{"formula": "orthorhombic Nb-Al-Pt compound Nb₂Al₃Pt₃", "sg": "Pmmn, orthorhombic", "xc": "HSE", "E_f [eV per atom]": -0.68}
{"formula": "rhombohedral Ba-Ir-Pt compound Ba₆IrPt", "sg": "R3̄, rhombohedral", "xc": "r2SCAN+SOC", "remark": "doubtful: it includes the strain energy of another functional's geometry", "E_f [eV per atom]": -0.34}
{"formula": "orthorhombic La₂NiGaSi₂ (lanthanum nickel gallium silicide)", "sg": "Imm2, orthorhombic", "xc": "GGA-PBEsol", "E_f [eV per atom]": -0.76}
{"formula": "orthorhombic Rh-Ni compound Rh₃Ni", "sg": "Pmmm, orthorhombic", "xc": "HSE", "remark": "doubtful: it includes the strain energy of another functional's geometry", "E_f [eV per atom]": 0.09}